Simulation summary

Task: estimate the r²SCAN+rVV10 result for a trigonal Ba2ThN2(0001) slab (P-3m1).
Answer: specific surface energy 0.5 J/m²